DFT results

r2SCAN ΔSCF on HSE06 geometries run on Si3N4 on polar-face GaN, N atom (bonded to 4 Ga at 1.90 to 2.01 Å; 2.3 Å from the defect's centre; 6.0 Å into the GaN from the interface at the N face (000-1) of GaN) at interstitial H (charge -1; 4.6 Å into the GaN from the interface at the N face (000-1) of GaN) in a stack (remark: atoms' shifts narrowly missed their lab check; one small model of the interface) finished: ΔEB(N 1s) with respect to the mean EB inside the GaN without the defect = -0.64 eV